Calculated properties

infinite-layer CaCuO2, La-for-Ca substitution (La_Ca), 1/8 substitution / r²SCAN / lattice constant a: 3.874 Å / lattice constant c: 3.192 Å / mean distance from the doped site to its 8 nearest neighbours: 2.520 Å / change in volume per atom: 2.274 %